When Al$_{4}$B$_{4}$Sb$_{5}$As$_{3}$ (P3m1, no. 156) is calculated with PBE, the lattice constant a is 3.904 Å and the lattice parameter c is 26.45 Å.
When a substitutional silicon impurity at the gallium site (SiGa) in In$_{2}$GaTe$_{3}$ (P$\bar{3}$m1, no. 164) (sublattice concentration 1/4) is calculated with PBE, the density of electronic states g(E) within roughly 0.4 eV on either side of the Fermi level is 0.452 states/eV per atom.
When a substitutional phosphorus impurity at the oxygen site (PO) (4-fold site) in hexagonal La$_{2}$O$_{3}$ (P$\bar{3}$m1, no. 164) (doped with 5.56% phosphorus) is calculated with PBE, the net magnetic moment of the simulation cell (spin only) is 1 μB and the maximum atom-resolved spin moment is 0.420 μB.
We ran r2SCAN on Ba$_{2}$BiPbO$_{6}$ (C2/m, no. 12) and found that its density of electronic states g(E) within roughly 0.4 eV on either side of the Fermi level is 0.090 states/eV per atom and its alloy formation enthalpy from the C2/m parent compounds BaBiO$_{3}$ and BaPbO$_{3}$ is -6.023 meV per atom.